Q: What does PBE0-D3(BJ) on r²SCAN+rVV10 geometries give for the reaction Si-O + NH3 → Si-NH2 + H-O of one molecule with one Si-O bond in carbon-bridged OSG (SiCOH) with bridging CH$_2$:O = 1:3 (model Si$_{32}$C$_{16}$O$_{48}$H$_{32}$) (for one 1.62 Å Si–O bond chosen for its low-energy transition state, attacked Si coordinated by 4 O, leaving O by 2 Si, Si–O–Si angle 135°) (remark: barely checked against measurements; the glass is a bond-switching model; probably about 0.2 eV too low, to judge by coupled cluster on molecules)?
A: The relative TS energy ΔE$_{TS}$ (w.r.t. the gas-phase reactant and guest-free glass) is 1.18 eV and the reaction barrier measured from the molecule's most stable state beside the bond is 1.37 eV.

Task: estimate the rev-vdW-DF2 result for the elementary step C$_2$H$_6$* → C$_2$H$_5$* + H* on the Si-terminated (011) surface of PtSi (axes b < a < c) (remark: this method missed its lab check).
Answer: barrier height from the adsorbed reactant to the transition state 1.15 eV and transition-state energy referenced to the vapor-phase reactant 0.91 eV

Q: What does DFT (r2SCAN) give for zincblende GaN containing substitutional Mg (2.08 at.%, cation basis) and O (2.08 at.%, anion basis) (fully relaxed, single Ga$_{47}$MgN$_{47}$O SQS) (remark: not checked against measurements)?
A: The a-axis length is 4.502 Å.

Q: What does HSE06 on r²SCAN geometries give for a Zn atom (with a share of the trapped electrons; neighbours O at 1.99, 2.00 and 2.00 Å; nearest metal In at 2.59 Å; 4.65 Å from the defect) at interstitial H (charge -1; as a hydroxyl; nearest metals Zn at 2.4 Å, Zn at 2.7 Å, In at 2.7 Å, In at 2.7 Å and In at 2.8 Å) in amorphous In-Ga-Zn oxide (In:Ga:Zn = 1:3:6) (remark: such values missed their lab check; a learned potential made the glass; metals trap two of the electrons, and in HSE06 such forms are almost never as stable as charge +1; includes a lasting rearrangement of the glass)?
A: The C_Q (e²qQ/h) of ⁶⁷Zn is 20.2 MHz and the electric-field-gradient (EFG) asymmetry η is 0.51.

Task: estimate the TASK on r²SCAN geometries result for Ge (Fd-3m) with In on 1.85% of the Ge sites (8.1×10²⁰ cm⁻³) (periodic array of neutral dopants, at the undoped r2SCAN lattice, no spin-orbit coupling, conduction band edge taken at L) (remark: not checked against measurements).
Answer: conduction band energy at the Γ point with respect to the CBM in the pristine host -0.077 eV, change from undoped to doped in the band-edge-referenced energy of the conduction valley at k = 0 0.004 eV, conduction valley offset ΔE$_Δ$ from the band edge at k/k$_X$ = 0.81 in the undoped crystal 0.439 eV and doping-induced change in the Δ-valley energy (k = 0.81 ΓX) relative to the conduction band edge -0.021 eV

Q: What does DFT (r2SCAN) give for an O atom (neighbours Ga at 1.82 Å (which has 5 O), Zn at 1.87 Å (4 O), Zn at 1.95 Å (5 O)) in amorphous oxide with a metal composition of In:Ga:Zn = 2:1:2 (quenched sample no. 2, free of defects) (remark: not checked against measurements; a learned potential made the glass)?
A: The initial-state ΔBE(O 1s) vs. the O mean in the defect-free film is -0.40 eV.

Task: estimate the RPBE-D3//r²SCAN+rVV10 result for CH$_3$ on α-cristobalite SiO$_2$(101) with 2.4 trimethylsiloxy and 2.4 OH groups per nm² (coverage 0.61 per nm², reacted: CH4 (with H from the surface, unbound)) (remark: not checked against measurements; one of several forms of this termination; other products may be lower).
Answer: energy of reactive adsorption from the gas phase, negative for exothermic adsorption -0.43 eV

Task: estimate the rev-vdW-DF2 result for adsorbed SiI$_3$ on Si-terminated tetragonal MoSi$_2$(112).
Answer: net Bader charge of the adsorbate -0.27 e, adsorption-induced work function change at a coverage of one adsorbate per 1.24 nm² 0.31 eV and maximum harmonic vibrational wavenumber of the adsorbate 370 cm^-1